DFT results

With PBEsol on HSE06 geometries, we obtain for the Ir interstitial in monoclinic hafnium dioxide (charge 0, spin 1/2, about C1 symmetry, nucleus: O with 3 Hf at 2.05 to 2.18 Å and 1 Ir at 2.47 Å, 2.47 Å from the atom with the most spin) (remark: this charge is never the stable one; the sign means little, as η is near 1) a ¹⁷O NQCC of 1.52 MHz.

Calculations on a Ga antisite on the Zn site adjacent to Zn-site Li in IGZO [P2/m] (Ga and Zn ordered in rows, charge +1, spin 1/2, about C1 symmetry, nucleus: O with 2 Ga at 1.85 to 2.12 Å and 2 Zn at 2.05 to 2.06 Å, 2.62 Å from the atom with the most spin) with r2SCAN on HSE06 geometries yield a ¹⁷O NQCC of -2.96 MHz and a spin density integrated over the atom's Voronoi cell of 0.080 electrons.